orthorhombic Ag3Sn(100)/cubic ZrO2(111) contact | r²SCAN+rVV10 with HSE06 band edges (remark: this method failed a lab check: a barrier's change between two metals on one substrate) | φ_Bn 1.25 eV | φ_Bp 3.75 eV
cubic LiCl(100)/tetragonal CaMoO4(001) interface | r²SCAN+rVV10 | work of separation per unit area 0.738 J/m2 | shortest distance across the interface 1.97 Å | interface dipole Δ 0.0213 eV
Fm-3m Ag(111) on P-421m BaS3(001), fit 3 | r²SCAN+rVV10 with HSE06 band edges (remark: this method failed a lab check: a barrier's change between two metals on one substrate) | φ_Bn 0.727 eV | φ_Bp 1.72 eV
Pm-3m LaB6(111) on Fm-3m Cu(100), fit 3 | r²SCAN+rVV10 | work of separation per unit area 2.27 J/m2 | shortest distance across the interface 2.03 Å | work function difference (film minus the substrate) -0.710 eV
I4/mmm WSi2(110) on Cmc21 Bi2GeO5(100) | r²SCAN+rVV10 with HSE06 band edges (remark: this method failed a lab check: a barrier's change between two metals on one substrate) | φ_Bn 0.413 eV | φ_Bp 3.12 eV
hexagonal MnBi(10-10)/cubic Cs2PbCl6(110) interface | r²SCAN+rVV10 | shortest distance across the interface 2.38 Å | interface dipole Δ -1.66 eV
P42/nmc ZrO2(001) on F-43m AlP(100) | r²SCAN+rVV10 | shortest distance across the interface 1.77 Å | interface dipole Δ -1.62 eV
fcc Cu(111)/orthorhombic TlAgTe(001) interface | r²SCAN+rVV10 (remark: this method failed a lab check: work of separation) | work of separation per unit area 1.44 J/m2
monoclinic HfSe3(001)/pyroxene-type BiGaO3(001) interface | r²SCAN+rVV10 | work of separation per unit area 0.297 J/m2 | shortest distance across the interface 2.93 Å | interface dipole Δ -0.256 eV
HfO2(001) [Pbca]/tetragonal Zr3GeO8(001) interface | r²SCAN+rVV10 | work of separation per unit area 3.39 J/m2 | shortest distance across the interface 2.07 Å | interface dipole Δ 0.436 eV
orthorhombic Sr3As4(110)/cubic BaZrO3(100) interface | r²SCAN+rVV10 | work of separation per unit area 0.966 J/m2 | shortest distance across the interface 2.49 Å | interface dipole Δ 0.571 eV
trigonal PtSe2(0001)/orthorhombic CaSO4(001) contact | r²SCAN+rVV10 with HSE06 band edges (remark: this method failed a lab check: a barrier's change between two metals on one substrate) | φ_Bn 4.52 eV | φ_Bp 3.70 eV
orthorhombic SrN6(011) with a cubic CdS(110) overlayer | r²SCAN+rVV10 with HSE06 band edges | valence band offset E_v(film) − E_v(substrate) 0.628 eV | conduction band offset E_c(film) − E_c(substrate) -2.18 eV
trigonal SnS2(0001) with a cubic GaN(111)A overlayer | r²SCAN+rVV10 with HSE06 band edges | valence band offset E_v(film) − E_v(substrate) -0.741 eV | conduction band offset E_c(film) − E_c(substrate) -0.0207 eV
P21/c MoO2(100) on Pca21 HfO2(210), fit 2 | r²SCAN+rVV10 | shortest distance across the interface 2.01 Å | interface dipole Δ -0.0833 eV
orthorhombic SiSe2(010) with a cubic BaZrO3(100) overlayer | r²SCAN+rVV10 with HSE06 band edges | valence band offset E_v(film) − E_v(substrate) 0.452 eV | conduction band offset E_c(film) − E_c(substrate) 2.47 eV
body-centered cubic Nb(100)/tetragonal BaSe3(001) interface | r²SCAN+rVV10 (remark: this method failed a lab check: work of separation) | work of separation per unit area 4.22 J/m2
Ni(111) on ZnTiO3(0001) (ilmenite structure) | r²SCAN+rVV10 | film–substrate separation 2.00 Å
rhombohedral Ni3Se2(10-11)/cubic C(111) interface | r²SCAN+rVV10 | shortest distance across the interface 1.94 Å
1L-Bi2Te2Se/1L-MoSe2 | HSE06 with r²SCAN's spin-orbit shift | calculated energy gap of the bottom layer 1.79 eV
Li2Mg2Ga (Cmcm) | r2SCAN | volumetric mass density 2.41 g/cm3 | E_compound − E_competing phases 36 meV/atom | atomisation energy per atom 2.05 eV per atom | Fermi-level density of states 0.22 per eV per atom
P-3m1 HfS2(0001) on P42/mnm SnO2(100), fit 2 | r²SCAN+rVV10 with HSE06 band edges | valence band offset E_v(film) − E_v(substrate) 2.06 eV | conduction band offset E_c(film) − E_c(substrate) 1.05 eV
P63/mmc La(0001) on P63/mmc Al5C3N(0001) | r²SCAN+rVV10 with HSE06 band edges (remark: this method failed a lab check: a barrier's change between two metals on one substrate) | φ_Bn 0.287 eV | φ_Bp 2.01 eV
cubic BaSnO3(100) with a tetragonal ThOS(001) overlayer | r²SCAN+rVV10 with HSE06 band edges | valence band offset E_v(film) − E_v(substrate) 1.22 eV | conduction band offset E_c(film) − E_c(substrate) 0.482 eV